Calculated properties

α-LiAlO2 in R-3m (-0.5% biaxial strain in the (11-20) plane) was studied in DFT-LDA, where its lowest Γ-point phonon frequency excluding acoustic modes (imaginary reported as negative) equals 271.7 cm-1, its mean clamped-ion dielectric constant equals 3.084 and its long-wavelength index of refraction (isotropic average) equals 1.756. Experiment gives unstrained LiAlO2 (orthorhombic, Pna21) a refractive index of 1.615 (at 589 nm, greatest principal value).
Within MACE-MPA-0 (machine-learned potential), ScNbIr6B in F-43m is found to have a lowest Γ-point phonon frequency excluding acoustic modes (imaginary reported as negative) of 83.86 cm-1.
Within MACE-MPA-0 (machine-learned potential), sodium bismuth vanadium oxide (Na₂BiVO₆) in R3 is found to have a lowest Γ-point phonon frequency excluding acoustic modes (imaginary reported as negative) of 102.0 cm-1.
Within MACE-MPA-0 (machine-learned potential), aluminum silver oxide (AlAgO₃) in Pm3̄m is found to have a lowest Γ-point phonon frequency excluding acoustic modes (imaginary reported as negative) of -366.5 cm-1.
Ga₄P₂AsSb in R3m was studied in GFN1-xTB (tight binding), where its lowest Γ-point phonon frequency excluding acoustic modes (imaginary reported as negative) equals 27.16 cm-1.
silicon in C2/m (+1.2% strain applied along the [100] axis) was studied in GGA-PBEsol, where its lowest Γ-point phonon frequency excluding acoustic modes (imaginary reported as negative) equals 67.46 cm-1.
Within GGA-PBE, ordered Sn₀.₅Ge₀.₅Te in R3̄m is found to have a lowest Γ-point phonon frequency excluding acoustic modes (imaginary reported as negative) of -61.31 cm-1.
Within PET-MAD-S 1.6 (machine-learned potential), titanium aluminum nitride (TiAlN₂) in R3m is found to have a lowest Γ-point phonon frequency excluding acoustic modes (imaginary reported as negative) of 212.6 cm-1.
CdPbS2 in P4/mmm (at 4 GPa) was studied in GGA-PBE, where its lowest Γ-point phonon frequency excluding acoustic modes (imaginary reported as negative) equals 41.35 cm-1.
zinc dichloride in R3̄m (constrained to the NiCl₂ lattice) was studied in DFT-LDA, where its lowest Γ-point phonon frequency excluding acoustic modes (imaginary reported as negative) equals 147.5 cm-1.
vanadium platinum silicide (V₆PtSi) in Pm3̄ ((001) biaxial strain, ε = -2.25%) was studied in GGA-PBE, where its lowest Γ-point phonon frequency excluding acoustic modes (imaginary reported as negative) equals 67.07 cm-1.
Within GGA-PBE, Sr₃SSe₂ in P6̄m2 is found to have a lowest Γ-point phonon frequency excluding acoustic modes (imaginary reported as negative) of 34.62 cm-1.
Hg₃S₂Se in P3m1 was studied in Stillinger-Weber (force field), where its lowest Γ-point phonon frequency excluding acoustic modes (imaginary reported as negative) equals 24.52 cm-1.
Within SevenNet-l3i5 (machine-learned potential), SrBaNCl in R3m (constrained to the BaSrNBr lattice) is found to have a lowest Γ-point phonon frequency excluding acoustic modes (imaginary reported as negative) of 65.81 cm-1.
β-silicon nitride was studied in PET-MAD-S 1.6 (machine-learned potential), where its lowest Γ-point phonon frequency excluding acoustic modes (imaginary reported as negative) equals 179.3 cm-1.
Within GFN1-xTB (tight binding), InGa2N3 in I-4m2 (+1% biaxial strain in the (001) plane) is found to have a lowest Γ-point phonon frequency excluding acoustic modes (imaginary reported as negative) of 89.21 cm-1.